Computed values

A (1 1 0)-oriented surface of NaNO2 in Imm2 (t_film = 6.1 Å) was studied in revTPSS, where its EA equals 2.8 eV.
Within PET-MAD-S 1.6 (machine-learned potential), a (11-20)-oriented surface of Sn2SSe in R-3m (t_film = 8.4 Å) is found to have a γ_surf of 0.1 J/m².